DFT results

HSE06-D3(BJ)//r2SCAN+rVV10 predicts that a neutral O atom on P's site in H-covered 2×2 InP(001) surface (one H on each dimer, 1.39 nm² cell) (remark: r2SCAN+rVV10 missed its lab check; a structure isn't fully relaxed) has a segregation energy from the ninth atomic layer to the top atomic layer (a threefold site next to one anion) (negative if favourable) of -0.56 eV.